Simulation summary

| Crystal | System | Method | Remark | Result |
|---|---|---|---|---|
| bare W(110) surface | reaction HfCp2Me2 → Hf(C5H5)2Me* + Me* (HfCp2Me2 = bis(cyclopentadienyl)dimethylhafnium), A = 1.13 nm², P = 10 Pa | transition-state theory on rev-vdW-DF2//r2SCAN+rVV10 | this method missed its lab check on sticking probabilities | log10 of the reverse rate constant in s⁻¹ (250 °C) 4.4 |
| bare Ru(0001) surface | reaction Ru(tmm)(CO)3 → C7H5O3Ru* + H* (by C-H scission; Ru(tmm)(CO)3 = tricarbonyl(trimethylenemethane)ruthenium), A = 1.01 nm², P = 10 Pa | transition-state theory on rev-vdW-DF2//r2SCAN+rVV10 | this method missed its lab check on sticking probabilities; with estimated vibrations | log10 of the reverse rate constant in s⁻¹ (250 °C) 7.3; log10 of the reaction probability per collision (250 °C) 0.0 |
| a-HfO<sub>2</sub> slab with 6.7 surface OH per nm² | reaction O-H* + Ti(NMe2)4 → O-Ti(NMe2)3* + HNMe2 (Ti(NMe2)4 = tetrakis(dimethylamido)titanium), A = 1.19 nm², P = 10 Pa | transition-state theory on rev-vdW-DF2//r2SCAN+rVV10 | this method missed its lab check on sticking probabilities; one patch of a glass that a learned potential made; other bonds change too | log10 of the reverse rate constant in s⁻¹ (250 °C) 8.1; log10 of the reaction probability per collision (250 °C) 0.0 |
| bare TiN(100) | reaction MoOCl4 → MoOCl3* + Cl* at a full inhibitor layer of butanal (bound by butanal → C4H7O* + ½ H2; 5.6 per nm²), less one molecule per cell,, 1.78 nm² cell, gas at 10 Pa | transition-state theory on r2SCAN+rVV10 | not checked against measurements; from a constrained structure, not a true saddle; other bonds change too; with estimated vibrations | log10 of the reverse rate constant in s⁻¹ (400 °C) 12.0 |
| bare Cu(111) surface | reaction HfI4 → HfI3* + I* at a full inhibitor layer of butanethiol (bound by BuSH → C4H9S* + ½ H2; 6.1 per nm²), A = 1.48 nm², P = 10 Pa | transition-state theory on rev-vdW-DF2//r2SCAN+rVV10 | not checked against measurements; a higher saddle may lie on the way; a product has no bond to the surface, and might desorb; an inhibitor lifts off the surface, over an unknown barrier; an unconfirmed saddle; includes a rearrangement of the surface; the inhibitors move aside, over an unknown barrier; with estimated vibrations | log10 of the reverse rate constant in s⁻¹ (250 °C) -6.8 |
| a-TiO<sub>2</sub> slab with 4.1 surface OH per nm² | reaction [C2H3O2]* + Hf(NMe2)4 → NMe2* + [C2H3O2]Hf(NMe2)3* (Hf(NMe2)4 = tetrakis(dimethylamido)hafnium) at a full inhibitor layer of acetic acid (bound by AcOH + OH* → C2H3O2* + H2O; 4.1 per nm²), A = 1.46 nm², P = 10 Pa | transition-state theory on optB88-vdW//r2SCAN+rVV10 | not checked against measurements; a higher saddle may lie on the way; an unconfirmed saddle; in the adsorbed product the ligand only bridges to the surface; one patch of a glass that a learned potential made; with estimated vibrations | log10 of the reverse rate constant in s⁻¹ (250 °C) 9.2 |
| amorphous SiO2 with 4.1 OH per nm² | reaction O-H* + Hf(NMe2)4 → O-Hf(NMe2)3* + HNMe2 (Hf(NMe2)4 = tetrakis(dimethylamido)hafnium) at a full inhibitor layer of acetic acid (bound by AcOH + OH* → C2H3O2* + H2O; 3.4 per nm²), less one molecule per cell,, 1.45 nm² cell, gas at 10 Pa | transition-state theory on optB88-vdW//r2SCAN+rVV10 | not checked against measurements; from a constrained structure, not a true saddle; one patch of a glass that a learned potential made; the slab has a lower form; with estimated vibrations | log10 of the reverse rate constant in s⁻¹ (250 °C) -1.0; log10 of the reaction probability per collision (250 °C) 0.0 |
| amorphous Si3N4 with 4.3 NH2 and 4.3 NH per nm² | reaction N-H* + MoOF4 → N-MoOF3* + HF, 1.16 nm² cell, gas at 10 Pa | transition-state theory on rev-vdW-DF2//r2SCAN+rVV10 | this method missed its lab check on sticking probabilities; its edge-sharing tetrahedra may be unusually reactive; one patch of a glass that a learned potential made; the slab has a lower form; with estimated vibrations | log10 of the reverse rate constant in s⁻¹ (250 °C) 10.2; log10 of the reaction probability per collision (250 °C) 0.0 |